Task: estimate the r2SCAN result for a complex of Ga-site Al and the F interstitial in InGaZnO4 (P2/m) (Ga and Zn ordered in rows, charge -1, atom: F with 1 Al at 1.82 Å, 2 Zn at 2.00 Å and 2 O at 2.27 Å, part of the defect).
Answer: ground-state q_Bader(F) -0.84 e

Q: What does RPBE ΔSCF on r2SCAN+rVV10 geometries give for a C atom (bonded to H and 2 C, and to Ni of the surface) of intact adsorbed thiophene on clean (010) face of orthorhombic NiSi (Pnma, shortest axis b) (coverage = 0.89/nm2) (remark: its lab check passed, but had no case like this; the thin slab distorts; the surface is metastable, as it has a lower form)?
A: The E_B(C 1s) (E_F = 0, calibrated to one experimental line) is 284.60 eV.

Q: What does B2GP-PLYP-D3(BJ)//ωB97X-D3(BJ) give for gaseous Ga(NH2)3 (name: triamidogallium)?
A: The vertical IP is 9.14 eV.

Task: estimate the PBEsol (partly with r2SCAN force constants) + T-matrix and Boltzmann transport result for In-site As in zinc-blende InP (F-43m) (1E20 defects/cc, defect charge +2, free-carrier scattering off) (remark: the same calculation in r2SCAN missed its lab check on dopants that give free carriers; the defect's scattering is probably a little low).
Answer: average phonon-defect scattering rate at 0.5 THz 0.016 ns⁻¹, average phonon-defect scattering rate at 1 THz 0.46 ns⁻¹, average phonon-defect scattering rate at 1.5 THz 13 ns⁻¹, average phonon-defect scattering rate at 2 THz 63 ns⁻¹ and average phonon-defect scattering rate at 3 THz 50 ns⁻¹

Task: estimate the RPBE ΔSCF on r2SCAN+rVV10 geometries result for an N atom (in C8H27MoN4; bonded to H, 2 C and Mo; donating 2 H bonds to O; one of 3 alike) of reacted Mo(NMe2)4 (turned into C8H27MoN4 (with H3 from the slab, on O)) on TiN(111) with a complete O monolayer at the would-be N positions and 1/3 ML of H bound to O (coverage = 1.08/nm2) (remark: not checked against measurements; an idealized termination; other products may be lower; the hole is probably overscreened in this small cell).
Answer: core-level N 1s binding-energy shift (relative to N bonded to 2 C and Mo in gaseous Mo(NMe2)4, after adding the adsorbate-free surface's work function) 0.71 eV

Q: What does HSE06 (relaxed in HSE06) give for H_i in a-In-Ga-Zn-O (In:Ga:Zn = 3:1:2) (E_F at the CBM, referenced to ½H2) (remark: a learned potential made the glass; the activation energy is too high, to judge by measurements)?
A: The SD over samples of E_f,min + E_m,LR, q = +1 is 0.16 eV.

Task: estimate the DD-PBE0 on HSE06 geometries result for the Pt interstitial in diamond cubic Si (charge +1, spin 1/2, about C2h symmetry, nucleus: Si with 4 Si at 2.32 to 2.37 Å, 3.91 Å from the atom with the most spin, mean of 4 alike) (remark: probably depends on the cell's size; the isotropic part lacks core polarization).
Answer: isotropic hyperfine interaction with the ²⁹Si nucleus -0.74 MHz and A_dip(²⁹Si) (A∥ = A_iso + 2A_dip) -2.32 MHz

Task: estimate the PBEsol result for randomly distributed substitutional Pd on Si sites in PdSi (Pnma) (6.2 defects per 100 lattice sites, i.e. 12% of the Si sublattice) (remark: a cell changed shape, which a film might not allow).
Answer: typical Si–Si nearest-neighbor distance 2.68 Å, typical nearest-neighbor distance from Si to Pd 2.40 Å and typical Pd–Pd nearest-neighbor distance 2.74 Å

Q: What does r2SCAN with HSE06 band edges + a polaron self-interaction correction give for Sn-site Si in tetragonal rutile SnO2?
A: The zero-phonon line energy E_ZPL for capture of an electron by the defect with charge +1 is 2.13 eV, the structural relaxation energy after a defect of charge +1 captures an electron is 1.00 eV, the average phonon energy ⟨ħω⟩ for electron trapping at a defect of charge +1 is 60 meV, the lower bound on the electron–phonon coupling strength (Huang–Rhys S) for electron capture at defect charge +1 is 16.6, the classical barrier height E_b for radiationless electron capture at defect charge +1 is 0.32 eV and the PL band width W(300 K) for electron capture by the +1 state is 0.64 eV.

Q: What does ωB97M-V//r2SCAN+rVV10 give for the reaction O-H* + PH2(tBu) → O-PH(tBu)* + H2 (PH2(tBu) = (tert-butyl)phosphine) on non-crystalline SiO2 with 4.1 surface OH groups per square nanometer (simulation cell cross-section 1.45 nm²) (remark: r2SCAN+rVV10 missed its lab check on barriers; one patch of a glass that a learned potential made; the slab has a lower form)?
A: The activation barrier relative to the adsorbed state is 3.02 eV and the transition-state energy relative to the separated reactants is 2.18 eV.

Q: What does RPBE at r2SCAN's lattice give for interstitial H next to interstitial H in theta-Al2O3 (C2/m) (charge 0, Cs symmetry, local vibrational mode: the 3rd highest of 5, a rattling of H2 mixed with its rotation, which is far from harmonic)?
A: The harmonic vibrational frequency is 1106 cm⁻¹.

Task: estimate the B3LYP-D4/C-PCM result for the fourth transition state in the aqueous cleavage of the Si-O bond of SiF3-OAs(OH)2 (a cluster model of arsenic-doped oxide) by HF with H3O⁺ (3 further explicit waters, etchant at 1 mol/L, its parts already together, associative path; at this point: Si-O breaks).
Answer: internuclear distance of the scissile Si–O bond to the leaving group 3.006 Å and magnitude of the imaginary frequency ν‡ 41 cm⁻¹

Task: estimate the r2SCAN-D4//ωB97X-D3(BJ) result for the gas-phase dissociation AlH2(CF3) → AlH(CF3) + H (remark: not checked against measurements).
Answer: bond dissociation energy at 0 K 3.40 eV

Task: estimate the r2SCAN+rVV10 result for the reaction Si-O + H2O → Si-OH + H-O of one molecule with one Si-O bond in amorphous SiOₓ with x = 1.5 (modelled as Si44O66) (at one 1.65 Å bond picked for a low transition state, with the attacked Si bonded to 3 O and 1 Si, and the leaving O to 2 Si at an angle of 121° to the bond, in the product) (remark: the glass is a bond-switching model).
Answer: Bader charge on the attacked Si atom 2.13 e, AIM charge on the departing oxygen atom -1.49 e, QTAIM charge of the molecule's O atom -1.48 e and partial charge (Bader) on the transferred H 0.67 e

Q: What does ωB97X-D3(BJ) give for gaseous CoBr3 (name: cobalt tribromide)?
A: The harmonic normal-mode frequency no. 1 of 6 counted from the lowest is 71 cm⁻¹, the harmonic normal-mode frequency no. 2 of 6 counted from the lowest is 71 cm⁻¹, the harmonic normal-mode frequency no. 3 of 6 counted from the lowest is 86 cm⁻¹, the harmonic normal-mode frequency no. 4 of 6 counted from the lowest is 229 cm⁻¹, the harmonic normal-mode frequency no. 5 of 6 counted from the lowest is 368 cm⁻¹ and the harmonic normal-mode frequency no. 6 of 6 counted from the lowest is 368 cm⁻¹.

Task: estimate the LDA on rescaled PBEsol geometries result for the densely packed step exposing a triangular microfacet (step B) on the (111) facet of Al3Sc (L12 structure, unreconstructed, one layer high, from the vicinal (332) surface with terraces 13.3 Å wide, lowest-energy edge termination in PBEsol at midway chemical potentials, whose least coordinated atom is Al with 7 neighbours, with 0.33 fewer Sc atoms per period than the crystal and its terraces would have) (remark: such dipoles came out smaller than the few measured ones).
Answer: step-induced dipole moment μ per edge repeat (μ > 0 lowers the work function) 0.298 D

Task: estimate the scalar-relativistic LDA result for a pair of neutral Tc and W atoms in vacuum (most stable electronic state found, E = 0 for the dissociated atoms) (remark: not checked against measurements).
Answer: interaction energy at a separation of 0.8 Å 619.7 eV, interaction energy at a separation of 0.9 Å 361.1 eV and interaction energy at a separation of 1 Å 211.3 eV

Q: What does PBEsol ΔSCF on r2SCAN+rVV10 geometries give for a Si atom (in C3H9Si; bonded to 3 C, and to Si of the surface) of the adsorbed product of the step Si-H* + SiMe3(NMe2) → Si-SiMe3* + HNMe2 on dimerized (100) surface of Si0.5Ge0.5 with (2×1) periodicity and one hydrogen atom adsorbed on each dimer atom (coverage = 0.82/nm2) (remark: its lab check passed, but had no case like this; one random arrangement of the alloy; the product may have lower forms)?
A: The Si 2p3/2 BE (vs. E_vac of the adsorbate-free surface, one-point calibration to experiment) is 104.49 eV and the ΔE_B(Si 2p3/2) relative to the substrate line is 0.41 eV.

Task: estimate the ωB97M-V//ωB97X-D3(BJ) result for gas-phase fragmentation of the ReO3⁻ anion to ReO2⁻ and atomic oxygen (remark: not checked against measurements).
Answer: 0 K dissociation energy 7.38 eV

Q: What does RPBE//r2SCAN+rVV10 give for an inhibitor layer of pyridine (bound by pyridine → C5H4N* + ½ H2) on bare Cu(111) (1.48 nm² cell) (remark: r2SCAN+rVV10 missed its lab check on layers' densities and losses; the full layer is unfavourable at 200 °C and 100 Pa)?
A: The differential adsorption reaction energy per molecule, 4 → 4.7 molecules/nm² (negative = exothermic) is 2.33 eV and the differential adsorption reaction energy per molecule, 4.7 → 5.4 molecules/nm² (negative = exothermic) is 3.58 eV.

Q: What does RPBE//r2SCAN+rVV10 give for the etch step *RuO + *Cl → RuOCl(g) (the Ru is an adatom, and takes Cl from the terrace) on Ru(0001) with 6.0 Cl/nm² on the terrace (1.01 nm^2 surface supercell) (remark: not checked against measurements; other bonds change too; the product is barely a minimum)?
A: The activation energy of the reverse reaction, measured from the adsorbed products is 0.01 eV.

Q: What does ωB97M-V//ωB97X-D3(BJ) give for the dissociation of gas-phase Fe(O2CH)⁻ into Fe and O2CH⁻ (remark: not checked against measurements)?
A: The 0 K dissociation energy is 1.27 eV.

Task: estimate the LAK on r2SCAN geometries result for an O atom (bonded to 3 Ga at 1.83 to 2.04 Å) in amorphous Ga-Zn oxide (Ga:Zn = 2:1) (defect-free, quenched sample 1) (remark: such values missed their lab check; a learned potential made the glass).
Answer: ¹⁷O C_Q 5.19 MHz

Q: What does r2SCAN ΔSCF on HSE06 geometries give for an O atom (bonded to 1 Al at 1.77 Å and 2 Hf at 2.05 to 2.57 Å; 1.6 Å from the defect's centre; 0.5 Å into the amorphous HfO2 from the interface) at an O vacancy (charge +2; 1.0 Å into the amorphous Al2O3 from the interface) in a stack of a-HfO2/a-Al2O3 stack (remark: atoms' shifts narrowly missed their lab check; one small model of the interface; includes a wider rearrangement of the stack)?
A: The O 1s binding energy shift with respect to the same atom without the defect is 0.73 eV.

Task: estimate the r2SCAN result for the C54 TiSi2(001) / 6.8 Cl atoms per nm² / C54 TiSi2(001) junction (listed from the bottom up, close-packed rows parallel, with a the shortest axis and c the longest) (remark: this method missed its lab check; an idealized interface; the parted faces rebuild; a lower structure may exist).
Answer: interface-stack work of separation, weakest plane 0.43 J m-2

Q: What does r2SCAN give for the Co interstitial in TiB2 (P6/mmm) (remark: not checked against measurements; may not be converged with the cell's size)?
A: The dissolution energy of Co, referenced to bulk Co is 7.19 eV.

Q: What does rev-vdW-DF2 give for gaseous Pd(C8H5F3NO)2 (C8H5F3NO has SMILES [O-]C(=Cc1ccccn1)C(F)(F)F) (from the crystal with space group P-1, 2 formula units per primitive cell)?
A: The dipole moment μ is 0.00 D, the mean r(Pd–O) is 1.988 Å and the mean r(Pd–N) is 2.063 Å.

Q: What does r2SCAN + Boltzmann transport give for Mo3B2 (P4/mbm) (remark: this method missed its lab check)?
A: The EMFP at 295 K, ∥ a (ρλ product / phonon-limited resistivity) is 4.31 nm, the electron mean free path in the c direction at 295 K, as the ρλ product over the electron-phonon resistivity is 3.79 nm, the current-weighted electron mean free path along the a axis at 295 K is 4.79 nm and the λ_e along c (current-weighted, T = 295 K) is 4.33 nm.

Task: estimate the r2SCAN on HSE06 geometries result for a complex of Si-site As and a Si-site vacancy in 4H-SiC (4H polytype, charge -2, spin 1/2, on the quasi-cubic site of Si and the quasi-cubic site of Si, about C1 symmetry, nucleus: C with 3 Si at 1.83 to 1.84 Å, with the most spin).
Answer: atomic spin population (Voronoi partitioning) 0.650 electrons

Task: estimate the DD-PBE0 result for a water molecule taken up intact or as two OH groups by an amorphous oxide of indium, gallium and zinc in the atomic ratio 2:1:2 (at a site beside a void where it rests at charge 0 as a whole molecule, with O bonded to Zn at 2.07 Å) (remark: a learned potential made the glass; not checked against measurements, and a related check on crystals missed; one site in one model).
Answer: reaction energy for dissociation of the molecule into two hydroxyls -0.02 eV

Task: estimate the RPBE + Boltzmann transport with electron-phonon scattering result for LiPdH (P4/mmm) (remark: the same calculation in r2SCAN missed its lab check on Hall coefficients for a constant mean free path; the phonons aren't converged).
Answer: weak-field ordinary Hall coefficient at 295 K with the magnetic field along the a axis -6.11 ×10⁻¹⁰ m³/C, initial slope dρ_H/dB of the ordinary Hall resistivity at 295 K for B ∥ c (negative if electron-like) -0.054 ×10⁻¹⁰ m³/C, ordinary ⟨R_H⟩ (295 K, B → 0, orientation average) -4.09 ×10⁻¹⁰ m³/C and phonon-limited Hall mobility at 295 K from direction-averaged transport coefficients 29 cm²/Vs

Q: What does scalar-relativistic r2SCAN give for a pair of neutral Ca and Sb atoms in vacuum (interaction energy as a fraction of the bare internuclear repulsion, lowest state identified) (remark: not checked against measurements)?
A: The screening function at r = 0.25 Å is 0.179, the screening function at r = 0.3 Å is 0.141, the screening function at r = 0.35 Å is 0.111, the screening function at r = 0.4 Å is 0.0888, the screening function at r = 0.45 Å is 0.0726 and the screening function at r = 0.5 Å is 0.0604.